First-principles data

Ba3Ag4Zn2 in C2/m by r2SCAN -> 450 nm reflectance 61 %, 550 nm reflectance 61 %, 633 nm reflectance 63 %, 650 nm reflectance 64 %
orthorhombic AuPdYCa in Amm2, No. 38 by r2SCAN -> ħω_p (intraband, unscreened) 4.26 eV, lowest unscreened intraband plasma energy over electric-field directions 3.52 eV, energy of the lowest plasmon mode 9.08 eV, −ε′/ε″ (633 nm) 0.16, solar absorptance α_s (opaque) 40 %, visible light transmittance of a 10 nm film 32 %
Ba2HfTcO6 in Fm-3m by r2SCAN -> calculated band-gap energy 1.05 eV
TbWC2 in Pnma by r2SCAN -> 450 nm reflectance 44 %, 550 nm reflectance 46 %, 633 nm reflectance 49 %, 650 nm reflectance 49 %
orthorhombic Ba4B2ON4 in Cmce, No. 64 by r2SCAN -> conduction-band density-of-states effective mass 2.7 m_e, effective DOS N_c (T = 300 K) 1.1e+20 cm⁻³, gap to the next-higher conduction band 0.09 eV, effective hole mass 1.7 m_e, m_dh* 5.3 m_e, effective DOS N_v (T = 300 K) 3.1e+20 cm⁻³
monoclinic Fr2CrCl5·4H2O in C2/c, No. 15 by r2SCAN+U -> d_NN(O–H) 0.98 Å, d_NN(Cr–O) 2.00 Å, d_NN(H–Cl) 2.06 Å, d_NN(Cr–Cl) 2.31 Å, d_NN(Fr–Cl) 3.57 Å
Au4In in C2/m by r2SCAN -> V_zz(In) 1.20 ×10²¹ V/m², EFG asymmetry parameter η at the In site 0.42, magnitude of C_Q(In) 22.3 MHz, In NQR frequency ν_NQR (highest line) 3.67 MHz
cubic Hg3Se2F2 in I213, No. 199 by r2SCAN -> conduction-band density-of-states effective mass 0.27 m_e, effective DOS N_c (T = 300 K) 3.5e+18 cm⁻³, gap to the next-higher conduction band 1.21 eV, effective hole mass 3.5 m_e, m_dh* 12 m_e, effective DOS N_v (T = 300 K) 1e+21 cm⁻³
hexagonal Al3NiCa2 in P63/mmc, No. 194 by r2SCAN -> plasma energy ħω_p 3.35 eV, root mean square (RMS) electron velocity on the Fermi surface 4.23 ×10⁵ m/s, ρλ 21.1 ×10⁻¹⁶ Ω m², smallest principal plasma frequency 2.47 eV, highest plasma frequency ω_p in any direction 3.71 eV, best-axis ρλ 18.9 ×10⁻¹⁶ Ω m²
RbKPaO4 in I4mm by r2SCAN -> calculated band-gap energy 0.00 eV
tetragonal Ga2CoZr in I4mm, No. 107 by r2SCAN -> d_NN(Co–Ga) 2.42 Å, d_NN(Zr–Co) 2.66 Å, d_NN(Zr–Ga) 2.79 Å
orthorhombic K2GeBr4 in Fdd2, No. 43 by r2SCAN+rVV10 -> Br 4p-band center vs. VBM (occupied states) -1.61 eV
orthorhombic molybdenum difluoride dioxide in Cmcm, No. 63 by r2SCAN+rVV10 -> pressure derivative of the band gap -32.8 meV/GPa, calculated derivative of the band gap with respect to ln V 1.05 eV, calculated volume deformation potential of the minimum direct band gap 2.78 eV, bulk modulus 31.9 GPa
cubic Zn2AgMn in Fm-3m, No. 225 by r2SCAN -> saturation magnetization 0.77 T, spin polarization at the Fermi level -25 %
orthorhombic Ni2LaCa in Amm2, No. 38 by r2SCAN -> 450 nm reflectance 52 %, 550 nm reflectance 53 %, 633 nm reflectance 53 %, 650 nm reflectance 53 %
tetragonal Zn2TcZr3 in P4/mmm, No. 123 by r2SCAN -> interband ε_2 at 3 eV 19, interband ε_2 at 5 eV 11